DFT results

r²SCAN predicts that trigonal K₂VS₂F (#164) has a volume of 20.1 Å3/atom.